Calculated properties

Q: What does rev-vdW-DF2 give for gaseous ZnCl2 in the saturated vapor over solid ZnCl2 (framework structure, space group I-42d, 2 formula units per primitive cell) (remark: this method missed its lab check on differences between like compounds; melting and decomposition are ignored; this functional's sublimation energies depend on the pseudopotentials)?
A: The equilibrium mole fraction at the temperature corresponding to a vapor pressure of 1 mmHg is 1.

Task: estimate the r²SCAN-D4//rev-vdW-DF2 result for gaseous WC4F6O4 in the saturated vapor over solid W2(O2CCF3)4 (molecules joined by long bonds, space group P-1, 1 formula unit per primitive cell, hypothetical packing copied from the Mo analogue) (remark: the same calculation in rev-vdW-DF2 missed its lab check on differences between like compounds; melting and decomposition are ignored; this method overstates metal-organics' vapor pressures, on average over tenfold; a very soft mode may overstate the entropy and pressure).
Answer: equilibrium mole fraction at the temperature corresponding to a vapor pressure of 1 mmHg 1.3e-33

Q: What does PBE0-D4//rev-vdW-DF2 give for gaseous Bi2I6 in the saturated vapor over solid BiI3 (layered solid with R-3 symmetry and 2 formula units per primitive unit cell) (remark: the same calculation in rev-vdW-DF2 missed its lab check on differences between like compounds; melting and decomposition are ignored)?
A: The equilibrium mole fraction at the temperature corresponding to a vapor pressure of 1 mmHg is 1.2e-05.

Task: estimate the PBE0-D4//rev-vdW-DF2 result for gaseous In2(C6H12NO)2(Me)4 in the saturated vapor over solid In2(C6H12NO)2(Me)4 (C6H12NO has SMILES CC([O-])=NC(C)(C)C) (molecular crystal, space group P-1, hypothetical packing copied from the Al analogue) (remark: the same calculation in rev-vdW-DF2 missed its lab check on differences between like compounds; melting and decomposition are ignored; this method overstates metal-organics' vapor pressures, on average over tenfold).
Answer: equilibrium mole fraction at the temperature corresponding to a vapor pressure of 1 mmHg 0.71

Q: What does r²SCAN-D4//rev-vdW-DF2 give for gaseous Al2I6 in the saturated vapor over solid Al2I6 (P21/c phase, molecular solid, 2 formula units in each primitive cell) (remark: the same calculation in rev-vdW-DF2 missed its lab check on differences between like compounds; melting and decomposition are ignored; a very soft mode may overstate the entropy and pressure)?
A: The equilibrium mole fraction at the temperature corresponding to a vapor pressure of 1 mmHg is 1.

Q: What does r²SCAN+rVV10//rev-vdW-DF2 give for gaseous Mo2O2Cl8 in the saturated vapor over solid Mo2O2Cl8 (molecular crystal, space group P-1, 1 formula unit per primitive cell) (remark: the same calculation in rev-vdW-DF2 missed its lab check on differences between like compounds; melting and decomposition are ignored)?
A: The equilibrium mole fraction at the temperature corresponding to a vapor pressure of 1 mmHg is 6.5e-06.

Q: What does r²SCAN-D4//rev-vdW-DF2 give for gaseous AlC6H16NO in the saturated vapor over solid Al2(dmae)2(Me)4 (molecular crystal, space group Pccn, 4 formula units per primitive cell, hypothetical packing copied from the In analogue) (remark: the same calculation in rev-vdW-DF2 missed its lab check on differences between like compounds; melting and decomposition are ignored; this method overstates metal-organics' vapor pressures, on average over tenfold)?
A: The equilibrium mole fraction at the temperature corresponding to a vapor pressure of 1 mmHg is 0.00027.

Q: What does r²SCAN-D4//rev-vdW-DF2 give for gaseous GaAsC12H28 in the saturated vapor over solid Ga2(C8H18As)2(Et)4 (C8H18As has SMILES CC(C)(C)[As-]C(C)(C)C) (molecular crystal, SG P2/c, 2 f.u./primitive cell, hypothetical packing modeled on the In analog) (remark: the same calculation in rev-vdW-DF2 missed its lab check on differences between like compounds; melting and decomposition are ignored; this method overstates metal-organics' vapor pressures, on average over tenfold)?
A: The equilibrium mole fraction at the temperature corresponding to a vapor pressure of 1 mmHg is 0.015.

Task: estimate the r²SCAN-D4//rev-vdW-DF2 result for gaseous GaC6H16N in the saturated vapor over solid Ga2(NiPr2)2H4 (molecular crystal, space group C2/c, 2 formula units per primitive cell, hypothetical packing copied from the Al analogue) (remark: the same calculation in rev-vdW-DF2 missed its lab check on differences between like compounds; melting and decomposition are ignored; this method overstates metal-organics' vapor pressures, on average over tenfold; a very soft mode may overstate the entropy and pressure).
Answer: equilibrium mole fraction at the temperature corresponding to a vapor pressure of 1 mmHg 0.0060

Task: estimate the r²SCAN-D4//rev-vdW-DF2 result for gaseous GaBr3 in the saturated vapor over solid Ga2Br6 (P21/c phase, molecular solid, 2 formula units in each primitive cell) (remark: the same calculation in rev-vdW-DF2 missed its lab check on differences between like compounds; melting and decomposition are ignored; a very soft mode may overstate the entropy and pressure).
Answer: equilibrium mole fraction at the temperature corresponding to a vapor pressure of 1 mmHg 0.022

Q: What does r²SCAN+rVV10//rev-vdW-DF2 give for gaseous Os3(CO)12 in the saturated vapor over solid Os3(CO)12 (P21/c phase, molecular solid, 4 formula units in each primitive cell) (remark: the same calculation in rev-vdW-DF2 missed its lab check on differences between like compounds; melting and decomposition are ignored)?
A: The equilibrium mole fraction at the temperature corresponding to a vapor pressure of 1 mmHg is 1.

Q: What does rev-vdW-DF2 give for gaseous GaC9H19N2 in the saturated vapor over solid Ga2(C7H13N2)2(Me)4 (C7H13N2 has SMILES CC(C)[N-]C1=NCCC1) (molecular crystal, SG P21/c, 2 f.u./primitive cell, hypothetical packing modeled on the Al analog) (remark: this method missed its lab check on differences between like compounds; melting and decomposition are ignored; this method overstates metal-organics' vapor pressures, on average over tenfold; this functional's sublimation energies depend on the pseudopotentials)?
A: The equilibrium mole fraction at the temperature corresponding to a vapor pressure of 1 mmHg is 1.